First-principles data

Compound & Case & Method & Remark & Quadrupole coupling C_Q of ⁷¹Ga [MHz] & Field-gradient asymmetry η \\
\hline
a-InGaZnO4 at a low density of 5.53 g/cm³ & Ga atom (bonded to 4 O; 3.90 Å from the defect) at an O vacancy (charge +2; the missing O was bonded to 2 Ga and 2 Zn; nearest metals Zn at 2.1 Å, Ga at 2.3 Å, Ga at 2.4 Å, Zn at 2.4 Å and Ga at 2.9 Å) & r²SCAN & such values missed their lab check; a learned potential made the glass & -7.8 & 0.84 \\